Computed values

the reaction Ir(cod)(Cp)* + O* → Ir(cyclo[CCH2CH2CHCHCH2CH2CH])(Cp)* + OH* on Ir(111) precovered with 7.4 O per nm² (1.61 nm² cell, cod: 1,5-cyclooctadiene) was studied in RPBE//rev-vdW-DF2 (remark: the barrier may be too high, as the path starts above the reactants' lowest state), where its activation energy E$_{a}$ (reference: reactants adsorbed separately) equals 1.16 eV.
the reaction Cu(hfac)(cod)* + H* → Cu(cod)* + Hhfac* on Al/Cu-terminated η2-CuAl(001) (axes b < c < a) (Hhfac: hexafluoroacetylacetone (enol), cod: 1,5-cyclooctadiene, hfac: hexafluoroacetylacetonate) was studied in optB88-vdW//rev-vdW-DF2 (remark: the same calculation in rev-vdW-DF2 missed its lab check; an adsorbed state has a lower form, perhaps behind a barrier; a lower path, on which other bonds change too, may exist; the path's real top is probably higher; probably too high; only an estimate, as no saddle converged), where its activation energy E$_{a}$ (reference: reactants adsorbed separately) equals 1.42 eV.